DFT results

When the coincidence interface of tetragonal WSi2(110) with N-terminated TiN(111) (domain-matched at 4:9 surface unit cells, 0.2° twist, TiN carrying strains of 1.2% and 0.4%) is calculated with r²SCAN+rVV10 (remark: not checked against measurements; an idealized interface; a lower structure may exist), the work of separation for cleavage within the WSi2, with its interfacial layer left attached is 5.06 J m-2.